Simulation summary

Q: What does LAK give for Al2 La1 Li1 Pt2 (P-3m1, trigonal) (remark: doubtful: it includes the strain energy of another functional's geometry)?
A: The E_form is -1.07 eV per atom.

Q: What does r2SCAN+rVV10 give for Hf2 Pt2 S1 Se7 (P3m1, trigonal) (remark: doubtful: it includes the strain energy of another functional's geometry)?
A: The E_form is -1.04 eV per atom.

Task: estimate the SevenNet-0 (machine-learned potential) result for Lu4CSe3 (Cmmm).
Answer: E_form -1.49 eV per atom

Task: estimate the r2SCAN+D3(BJ) result for GaSF (Amm2) (remark: doubtful: it relaxed to a cell whose proportions differ from the given one's by over 8%).
Answer: E_form -1.45 eV per atom

Task: estimate the r2SCAN meta-GGA result for Ge2 Mn2 Tm1 (I4/mmm, tetragonal) (remark: doubtful).
Answer: E_form -0.54 eV per atom

Q: What does DFT (PBEsol) give for Fe2Co3Al (P-3m1)?
A: The E_form is -0.24 eV per atom.

Task: estimate the DFT (PBEsol) result for Au2 Mn1 Pt9 (P4/mmm, tetragonal).
Answer: E_form -0.08 eV per atom

Q: What does DFT-LDA give for Pt2 S1 Se5 Ti1 (P3m1, trigonal) (remark: doubtful: it includes the strain energy of another functional's geometry)?
A: The E_form is -0.64 eV per atom.

Task: estimate the DFT (PBEsol) result for Ag3 Ca4 Ni1 (Pmm2, orthorhombic).
Answer: E_form -0.22 eV per atom

Task: estimate the PET-OMat-S (machine-learned potential) result for Fe1 Mg4 Nb4 Ni4 Ru3 (P-43m, cubic).
Answer: E_form -0.12 eV per atom

Task: estimate the PBEsol+D4 result for Ce1 Sb5 (C2/m, monoclinic) (remark: doubtful: it includes the strain energy of another functional's geometry).
Answer: E_form -0.31 eV per atom

Task: estimate the PET-OMat-S (machine-learned potential) result for MnGe2SeTe2 (I4/mmm) (remark: not the ground state).
Answer: E_form -0.11 eV per atom

Task: estimate the r2SCAN meta-GGA result for InScN2 (P-3m1).
Answer: E_form -1.02 eV per atom

Task: estimate the vdW-DF2 result for FrCu3S2 (P-3m1) (remark: doubtful: it relaxed to a cell whose proportions differ from the given one's by over 8%).
Answer: E_form -0.72 eV per atom

Q: What does PET-OMAD-S (machine-learned potential) give for Au1 Ga4 Pt3 (P4/mmm, tetragonal) (remark: doubtful: it relaxed to a cell whose proportions differ from the given one's by over 8%)?
A: The E_form is -0.38 eV per atom.

Task: estimate the PET-MAD-S 1.6 (machine-learned potential) result for Sb1 Sc2 (P4/nmm, tetragonal).
Answer: E_form -0.89 eV per atom